First-principles data

At the PBEsol level, Zr4Co4Ge7 in I4/mmm, tetragonal shows a crystal density of 8.30 g cm⁻³, a formation energy with respect to competing phases of -28 meV per atom and an electronic density of states at the Fermi level N(EF) of 0.52 per eV per atom.
At the r2SCAN+rVV10 level, Sc3SbTe3 in P2_1/m, monoclinic shows a crystal density of 5.29 g cm⁻³, a formation energy with respect to competing phases of 39 meV per atom, a cohesive energy Ec of 4.59 eV/atom and an electronic density of states at the Fermi level N(EF) of 0.08 per eV per atom.
According to r2SCAN+rVV10, Y3Sb2Te in Immm has a crystal density of 6.01 g cm⁻³, a formation energy with respect to competing phases of -7 meV per atom, a cohesive energy Ec of 5.03 eV/atom and an electronic density of states at the Fermi level N(EF) of 0.30 per eV per atom.
At the r2SCAN+rVV10 level, V3O7(OH) in P2_1/m, monoclinic shows a crystal density of 3.56 g cm⁻³, a formation energy with respect to competing phases of 27 meV per atom and a cohesive energy Ec of 5.63 eV/atom.
According to r2SCAN+rVV10, Tl2Hg3Te4 in C2/c, monoclinic has a crystal density of 8.72 g cm⁻³, a formation energy with respect to competing phases of -18 meV per atom and a cohesive energy Ec of 2.12 eV/atom.
At the r2SCAN level, Cs2HfTe3 in C2/c shows a crystal density of 5.02 g cm⁻³, a formation energy with respect to competing phases of -23 meV per atom and a cohesive energy Ec of 3.67 eV/atom.
At the r2SCAN level, Mg5VO6 in C2/m, monoclinic shows a crystal density of 3.95 g cm⁻³ and a formation energy with respect to competing phases of 12 meV per atom.
At the r2SCAN+U level, Fe11O12 in P-1, triclinic shows a crystal density of 5.63 g cm⁻³ and a formation energy with respect to competing phases of 40 meV per atom.
At the rev-vdW-DF2 level, Cs2Re2S5 in R-3c shows a crystal density of 5.11 g cm⁻³ and a formation energy with respect to competing phases of 12 meV per atom.
At the r2SCAN+rVV10 level, RbNaTa2O6 in P4/mmm, tetragonal shows a crystal density of 7.46 g cm⁻³, a formation energy with respect to competing phases of 16 meV per atom and a cohesive energy Ec of 6.45 eV/atom.
According to r2SCAN+rVV10, Zn4TeS3 in P-43m, cubic has a crystal density of 4.71 g cm⁻³, a formation energy with respect to competing phases of 54 meV per atom and a cohesive energy Ec of 3.12 eV/atom.
At the r2SCAN level, NiAs-type scandium monotelluride in P6_3/mmc, hexagonal shows a crystal density of 5.57 g cm⁻³, a formation energy with respect to competing phases of -12 meV per atom, a cohesive energy Ec of 4.48 eV/atom and an electronic density of states at the Fermi level N(EF) of 0.69 per eV per atom. In the lab, it shows a density of 5.65 g/cm³ (hexagonal, 298 K).
At the HSE06 level, Cu2MnAlSe4 in I-4, tetragonal shows a crystal density of 4.84 g cm⁻³ and a formation energy with respect to competing phases of 46 meV per atom.
At the r2SCAN+rVV10 level, AuAsS in P2_1/m, monoclinic shows a crystal density of 7.53 g cm⁻³, a formation energy with respect to competing phases of 90 meV per atom and a cohesive energy Ec of 3.34 eV/atom.
According to r2SCAN, Pd5Zn2P in Pmc21 (no spin) has a crystal density of 10.03 g cm⁻³, a cohesive energy Ec of 3.89 eV/atom and an electronic density of states at the Fermi level N(EF) of 0.31 per eV per atom.
At the r2SCAN level, SnSe2 (tin diselenide) in Pa-3, cubic shows a crystal density of 6.11 g cm⁻³, a formation energy with respect to competing phases of 259 meV per atom, a cohesive energy Ec of 2.94 eV/atom and an electronic density of states at the Fermi level N(EF) of 0.45 per eV per atom. When SnSe2 (P-3m1) is measured, the cohesive energy is 3.03 eV per atom (heats of formation). When SnSe2 (trigonal, P-3m1) is measured, the density is 6.01 g/cm³.
According to r2SCAN+rVV10, BaAu2SiSe4 in C2221 has a crystal density of 6.83 g cm⁻³, a formation energy with respect to competing phases of 17 meV per atom and a cohesive energy Ec of 4.04 eV/atom.
At the r2SCAN level, Sc2CuAl3 in R-3m, rhombohedral shows a crystal density of 3.81 g cm⁻³, a formation energy with respect to competing phases of -7 meV per atom, a cohesive energy Ec of 4.31 eV/atom and an electronic density of states at the Fermi level N(EF) of 0.66 per eV per atom.
According to r2SCAN, ScRhGa3 in Pnma, orthorhombic has a crystal density of 6.89 g cm⁻³, a formation energy with respect to competing phases of 91 meV per atom, a cohesive energy Ec of 4.24 eV/atom and an electronic density of states at the Fermi level N(EF) of 0.33 per eV per atom.
According to rev-vdW-DF2, SrBi2Se4 in R-3m has a crystal density of 6.60 g cm⁻³ and a formation energy with respect to competing phases of 29 meV per atom.
At the r2SCAN level, Ba2ZnSb2 in Ibam, orthorhombic shows a crystal density of 5.35 g cm⁻³, a formation energy with respect to competing phases of -64 meV per atom and a cohesive energy Ec of 3.20 eV/atom.
At the r2SCAN level, Sn3WO6 in R-3, rhombohedral shows a crystal density of 7.13 g cm⁻³, a formation energy with respect to competing phases of 125 meV per atom and a cohesive energy Ec of 5.13 eV/atom.
At the r2SCAN level, Ti5NbC3 in C2/m, monoclinic shows a crystal density of 5.10 g cm⁻³, a formation energy with respect to competing phases of 42 meV per atom, a cohesive energy Ec of 6.57 eV/atom and an electronic density of states at the Fermi level N(EF) of 0.56 per eV per atom.
According to r2SCAN, K2Mg6Pb3 in P-62m, hexagonal has a crystal density of 4.15 g cm⁻³, a formation energy with respect to competing phases of 79 meV per atom, a cohesive energy Ec of 1.99 eV/atom and an electronic density of states at the Fermi level N(EF) of 0.39 per eV per atom.